r²SCAN run on ZrTa3Si3Ge [Pm] finished: computed band gap = 0.00 eV
r²SCAN run on Ag-In-Sn compound Ag₃In₂Sn₃ [R3̄m] finished: volume = 23.2 Å³ per atom
MACE-MPA-0 (machine-learned potential) run on Sr7In3O2 [Cmmm], +1% uniaxial strain along [100] finished: volume = 29.1 Å³ per atom
r2SCAN+D3(BJ) run on Cl [Pbca] finished: hole mass (harmonic mean over directions) = 2.666 m_e
TPSS run on La-Pd-Au-Sn compound LaPdAuSn₂ [P4/nmm] finished: density of states within about 0.2 eV of the Fermi level = 0.407 states/eV per atom
MACE-MPA-0 (machine-learned potential) run on Fe-Co-Sn compound FeCo₄Sn [C2/m] finished: shear modulus (Hill average) = 46.51 GPa, Young's modulus (Hill average) = 126.8 GPa, Poisson's ratio (Hill average) = 0.363, longitudinal speed of sound in a polycrystal = 4.910 km/s, transverse speed of sound in a polycrystal = 2.276 km/s, elastic Debye temperature = 327.6 K
r2SCAN+D3(BJ) run on COTe [R3m] finished: volume = 27.5 Å³ per atom
r²SCAN run on PbTaNbO₆ (lead tantalum niobium oxide) [P1̄], 33% unlike-species pairs, P1̄ ordering finished: volume = 14.9 Å³ per atom
rev-vdW-DF2 run on PtSSe [P3m1] finished: volume = 19.3 Å³ per atom
BLYP run on Co-Pd compound Co₅Pd [P3̄m1] finished: density of states within about 0.2 eV of the Fermi level = 1.087 states/eV per atom, spin polarisation near the Fermi level = -72.53 %, largest spin moment on one atom = 1.800 μB
EAM (force field) run on Co-Ni-Cu compound Co₃Ni₂Cu₂ [R3m] finished: shear modulus (Hill average) = 66.35 GPa, Young's modulus (Hill average) = 174.1 GPa, elastic constant C11 = 274.4 GPa, elastic constant C12 = 111.9 GPa, elastic constant C13 = 84.63 GPa, elastic constant C33 = 281.2 GPa
HSE run on AgZn₂GaO₄ (silver zinc gallium oxide) [I4̄2m], external pressure of 4 GPa finished: volume = 12.4 Å³ per atom